Task: estimate the rev-vdW-DF2 result for Cl loss from adsorbed Al(CH₃)₂Cl to give Al(CH₃)₂* and Cl* on the Al/Ni termination of NiAl(110) after preadsorption of 7.5 CH₃/nm² (A = 0.94 nm²) (remark: this method puts whole depositions too far uphill; an adsorbed state may be short-lived; the layer rearranges into a higher form than its reference, and a lower one may exist; the layer has a lower arrangement that the search missed).
Answer: reaction energy (each species adsorbed separately) 0.00 eV